| Compound | Space group | Theory | Result |
|---|---|---|---|
| TaCr₂Na₂Se₆ | No. 12 | r2SCAN shifted to the HSE06 gap | refractive index at long wavelengths 3.23; electronic permittivity 10.4; refractive index at 589 nm 2.57; birefringence at long wavelengths 0.954; birefringence at 589 nm 1.134; onset of direct absorption at 1 per μm 0.85 eV |
| ZnMgCsCl₅ | No. 15 | r2SCAN+rVV10 shifted to the HSE06 gap | refractive index at long wavelengths 1.68; electronic permittivity 2.84; refractive index at 589 nm 1.71; birefringence at long wavelengths 0.021; birefringence at 589 nm 0.024; Abbe number 46 |
| Tl2InPaS4 | P2/m | r2SCAN+rVV10 shifted to the HSE06 gap | refractive index at long wavelengths 2.99; electronic permittivity 8.94; refractive index at 589 nm 3.32; birefringence at long wavelengths 0.313; birefringence at 589 nm 0.615; onset of direct absorption at 1 per μm 1.21 eV |
| KLiPO3F·H2O | P21/c | r2SCAN shifted to the HSE06 gap | refractive index at long wavelengths 1.48; electronic permittivity 2.19; refractive index at 589 nm 1.49; birefringence at long wavelengths 0.013; birefringence at 589 nm 0.014; Abbe number 87 |